Computed values

Within HSE06, rhombohedral Rb₂InBiI₆ [R3] (at 3 GPa) is found to have a volume of 40.6 Å³ per atom.

Within CAM-B3LYP, In3GaPSb3 [Pm] is found to have a volume of 30.8 Å³ per atom.

trigonal Pd₂AuSn₂ [P3̄m1] was studied in WC, where its volume equals 19.7 Å³ per atom.

trigonal Be₃PbS₃Se [P3m1] was studied in HSE06, where its volume equals 18.8 Å³ per atom.

trigonal Pd₂CuAl₃ [P3̄m1] was studied in PBEsol, where its volume equals 13.7 Å³ per atom.

Within MACE-MPA-0 (machine-learned potential), Ca2PtO4 [Cmmm] is found to have a volume of 14.6 Å³ per atom.

cubic Ir₂Si [Fm3̄m] was studied in HSE06, where its volume equals 14.6 Å³ per atom.

Within r2SCAN+D3(BJ)-ATM, orthorhombic InSbS₃ [Cmc2₁] (+2.4% uniaxial strain along [010]) is found to have a volume of 24.4 Å³ per atom.

tetragonal BaScSiF [P4/nmm] (-0.75% biaxial strain in the (100) plane) was studied in MACE-MPA-0 (machine-learned potential), where its volume equals 25.1 Å³ per atom.

AlSbAs2 [Cm] was studied in SG4, where its volume equals 21.6 Å³ per atom.

Within r2SCAN-L, tetragonal PdAuZn [I4mm] is found to have a volume of 15.6 Å³ per atom.

Within PET-MAD-S 1.6 (machine-learned potential), rhombohedral In₂AsSb [R3m] is found to have a volume of 31.6 Å³ per atom.